MgLi₂GeCl₆ (R3, No. 146) / r2SCAN shifted to the HSE06 gap / ordinary index no at 589 nm (E ⊥ c) 1.96 / refractive index nc at 589 nm 1.95